Computed values

## Sm₃GaO₆ (Cmc2₁)
DFT (r2SCAN) results
hydrostatic piezoelectric charge coefficient: 0.5 pC/N
lowest principal piezoelectric d coefficient (E ∥ polar axis): -0.94 pC/N
maximum shear piezoelectric coefficient: 6.4 pC/N
k²_max (thickness-shear mode): 1.6 %

## Cd₃BeSe₄ (P4̄3m)
DFT (r2SCAN) results
hydrostatic piezoelectric charge coefficient: 0.0 pC/N
maximum shear piezoelectric coefficient: 3.77 pC/N
k²_max (thickness-shear mode): 0.5 %

## LaBiAl₂O₆ (Imm2)
DFT (r2SCAN) results
hydrostatic piezoelectric charge coefficient: 13.3 pC/N
lowest principal piezoelectric d coefficient (E ∥ polar axis): -1.5 pC/N
maximum shear piezoelectric coefficient: 38.1 pC/N
k²_max (thickness-shear mode): 9.3 %

## ordered Mg₀.₄Zn₀.₆Se₀.₂S₀.₈ (Cmc2₁)
DFT (r2SCAN) results
hydrostatic piezoelectric charge coefficient: 0.2 pC/N
lowest principal piezoelectric d coefficient (E ∥ polar axis): -2.5 pC/N
maximum shear piezoelectric coefficient: 6.8 pC/N
k²_max (thickness-shear mode): 2.2 %
figure of merit for sensing in a substrate-clamped film: 4.2 GV/m

## Mg₂CdS₃ (Fdd2)
DFT (r2SCAN) results
hydrostatic piezoelectric charge coefficient: 0.0 pC/N
lowest principal piezoelectric d coefficient (E ∥ polar axis): -5.0 pC/N
maximum shear piezoelectric coefficient: 10.36 pC/N
k²_max (thickness-shear mode): 4.8 %

## Na₃PO₄ (Pmn2₁)
DFT (r2SCAN) results
hydrostatic piezoelectric charge coefficient: 0.4 pC/N
lowest principal piezoelectric d coefficient (E ∥ polar axis): -8.01 pC/N
maximum shear piezoelectric coefficient: 18.3 pC/N
k²_max (thickness-shear mode): 16.7 %

## Ba₃Lu₄O₉ (R3)
DFT (r2SCAN) results
hydrostatic piezoelectric charge coefficient: 2.7 pC/N
lowest principal piezoelectric d coefficient (E ∥ polar axis): 0.2 pC/N
maximum shear piezoelectric coefficient: 4.6 pC/N
k²_max (thickness-shear mode): 0.6 %
figure of merit for sensing in a substrate-clamped film: 2.3 GV/m

## benitoite-type BaZrSi₃O₉
DFT (r2SCAN) results
hydrostatic piezoelectric charge coefficient: 0.0 pC/N
maximum shear piezoelectric coefficient: 3.3 pC/N
k²_max (thickness-shear mode): 0.7 %